First-principles data

crystal  space group  system  theory  remark  conductance per unit width in the ballistic limit [G₀/nm]  G_ballistic/A [×10¹⁵ S/m²]  ballistic conductance per unit area normalised by its bulk value  fraction of bulk conductivity at the same constant scattering time
TaN  P-6m2, no. 187  free-standing (10-10) slab, 3.05 nm thick,, 24 atomic layers thick, inequivalent surfaces, Ta termination on top, current in the [0001] direction at 300 K  PBEsol + non-self-consistent spin-orbit coupling on rescaled r²SCAN geometries  not checked against measurements  7.51  0.192  12.9  10.4